Computed values

r²SCAN gives melt-quenched amorphous Co0.56Zr0.08B0.18P0.18 (remark: a learned potential made the glass) a density (d) of 7.377 g/cc, a mean number of nearest neighbours of 11.1, an average distance between bonded atoms of 2.438 angstrom and an E_form of -0.281 eV atom⁻¹.

r²SCAN+rVV10 predicts that glassy TiO2–ZrO2–Nb2O5 (51.3 mol% TiO2, 44 mol% ZrO2, 4.7 mol% Nb2O5) (remark: a learned potential made the glass) has a density (d) of 4.777 g/cc, a Young's modulus (Y) of 133 GPa, an average cation coordination number of 6.12, an average distance between bonded atoms of 2.036 angstrom and an E_form of -3.40 eV atom⁻¹.

r²SCAN+rVV10 gives amorphous La62Si23Hf9Al6 oxide (remark: a learned potential made the glass) a density (d) of 5.647 g/cc, a Young's modulus (Y) of 84.9 GPa, an average cation coordination number of 6.03, an average distance between bonded atoms of 2.305 angstrom and an E_form of -3.58 eV atom⁻¹.

r²SCAN+rVV10 predicts that glassy Hf0.63Ba0.37O1.63 (remark: a learned potential made the glass) has a density (d) of 7.570 g/cc, a Young's modulus (Y) of 86.8 GPa, an average cation coordination number of 6.35, an average distance between bonded atoms of 2.367 angstrom and an E_form of -3.57 eV atom⁻¹.

r²SCAN+rVV10 gives amorphous Si84Ba6Al5B5 oxynitride with 41% N (remark: a learned potential made the glass) a density (d) of 2.815 g/cc, a Young's modulus (Y) of 124 GPa, an average cation coordination number of 4.13, an average distance between bonded atoms of 1.812 angstrom and an E_form of -2.12 eV atom⁻¹.

r²SCAN+rVV10 predicts that amorphous Si89Ge11 oxide (remark: a learned potential made the glass) has a density (d) of 2.391 g/cc, a Young's modulus (Y) of 65.4 GPa, an average cation coordination number of 4.00, an average distance between bonded atoms of 1.635 angstrom and an E_form of -2.83 eV atom⁻¹.

r²SCAN+rVV10 gives glassy In0.44Sn0.29Hf0.27O1.78 (remark: a learned potential made the glass) a density (d) of 7.534 g/cc, a Young's modulus (Y) of 126 GPa, an average cation coordination number of 5.93, an average distance between bonded atoms of 2.116 angstrom and an E_form of -2.33 eV atom⁻¹.

r²SCAN+rVV10 predicts that amorphous In76Hf14Ga5Si5 oxide (remark: a learned potential made the glass) has a density (d) of 6.987 g/cc, a Young's modulus (Y) of 112 GPa, an average cation coordination number of 5.59, an average distance between bonded atoms of 2.126 angstrom and an E_form of -2.16 eV atom⁻¹.

r²SCAN+rVV10 predicts that glassy calcium aluminum silicon oxynitride (Al/(Ca+Al+Si) = 0.34, Si/(Ca+Al+Si) = 0.3, N/(N+O) = 0.31) (remark: a learned potential made the glass) has a density (d) of 2.944 g/cc, a Young's modulus (Y) of 115 GPa, an average cation coordination number of 4.77, an average distance between bonded atoms of 2.058 angstrom and an E_form of -2.62 eV atom⁻¹.

r²SCAN+rVV10 predicts that glassy hafnium lanthanum oxynitride (La/(Hf+La) = 0.09, N/(N+O) = 0.38) (remark: a learned potential made the glass) has a density (d) of 9.684 g/cc, a Young's modulus (Y) of 158 GPa, an average cation coordination number of 6.09, an average distance between bonded atoms of 2.174 angstrom and an E_form of -2.95 eV atom⁻¹.

r²SCAN+rVV10 gives glassy Si0.29As0.2Se0.51 (remark: a learned potential made the glass) a density (d) of 3.611 g/cc, a Young's modulus (Y) of 18.1 GPa, a mean number of nearest neighbours of 2.79, an average distance between bonded atoms of 2.343 angstrom and an E_form of -0.255 eV atom⁻¹.

r²SCAN+rVV10 gives glassy Zn0.66Si0.18Ga0.16O1.26 (remark: a learned potential made the glass) a density (d) of 4.814 g/cc, a Young's modulus (Y) of 93.1 GPa, an average cation coordination number of 4.21, an average distance between bonded atoms of 1.907 angstrom and an E_form of -1.98 eV atom⁻¹.

r²SCAN+rVV10 predicts that glassy Ge0.31Se0.48S0.21 (remark: a learned potential made the glass) has a density (d) of 3.644 g/cc, a Young's modulus (Y) of 14.9 GPa, a mean number of nearest neighbours of 2.62, an average distance between bonded atoms of 2.331 angstrom and an E_form of -0.209 eV atom⁻¹.

r²SCAN+rVV10 predicts that glassy Ge0.18Si0.12Te0.7 (remark: a learned potential made the glass) has a density (d) of 5.017 g/cc, a Young's modulus (Y) of 19.8 GPa, a mean number of nearest neighbours of 2.63, an average distance between bonded atoms of 2.629 angstrom and an E_form of 0.0451 eV atom⁻¹.

r²SCAN+rVV10 predicts that glassy Sn0.8In0.14Zr0.06O1.93 (remark: a learned potential made the glass) has a density (d) of 6.553 g/cc, a Young's modulus (Y) of 134 GPa, an average cation coordination number of 5.94, an average distance between bonded atoms of 2.091 angstrom and an E_form of -1.86 eV atom⁻¹.

r²SCAN+rVV10 predicts that amorphous Zr56Ti44 oxide (remark: a learned potential made the glass) has a density (d) of 4.841 g/cc, a Young's modulus (Y) of 132 GPa, an average cation coordination number of 6.21, an average distance between bonded atoms of 2.058 angstrom and an E_form of -3.50 eV atom⁻¹.

a learned potential predicts that glassy Ge0.35As0.15Te0.11Se0.39 has a mass per unit volume of 4.629 g/cc, a number density n of 34.21 atoms/nm³ and a mean number of nearest neighbours per atom of 2.885.

r²SCAN+rVV10 predicts that glassy Sb0.48Te0.52 (remark: a learned potential made the glass) has a density (d) of 5.862 g/cc, a Young's modulus (Y) of 21.2 GPa, a mean number of nearest neighbours of 2.75 and an E_form of 0.0250 eV atom⁻¹.

a learned potential predicts that glassy Ga14Ge21.5Se12.3S52.2 (at.%) has a mass per unit volume of 3.202 g/cc, a number density n of 37.22 atoms/nm³ and a mean number of nearest neighbours per atom of 2.80.

r²SCAN+rVV10 gives amorphous Al78La22 oxynitride with 32% N (remark: a learned potential made the glass) a density (d) of 4.101 g/cc, a Young's modulus (Y) of 138 GPa, an average cation coordination number of 4.82, an average distance between bonded atoms of 2.067 angstrom and an E_form of -2.68 eV atom⁻¹.

a learned potential predicts that glassy Y0.35Sc0.29Si0.22Al0.14O1.61 has a mass per unit volume of 3.946 g/cc, a number density n of 77.65 atoms/nm³ and an average cation coordination number of 5.545.

a learned potential predicts that amorphous As24Ga14Ge11.5Se50.5 has a mass per unit volume of 4.513 g/cc, a number density n of 35.77 atoms/nm³ and a mean number of nearest neighbours per atom of 2.88.

r²SCAN+rVV10 predicts that glassy Ge0.12Sb0.54Te0.34 (remark: a learned potential made the glass) has a density (d) of 5.976 g/cc, a Young's modulus (Y) of 26.9 GPa, a mean number of nearest neighbours of 2.94, an average distance between bonded atoms of 2.847 angstrom and an E_form of 0.0782 eV atom⁻¹.

a learned potential gives glassy Si0.57Ta0.23Al0.2O2.02 a mass per unit volume of 3.389 g/cc, a number density n of 64.59 atoms/nm³ and an average cation coordination number of 4.252.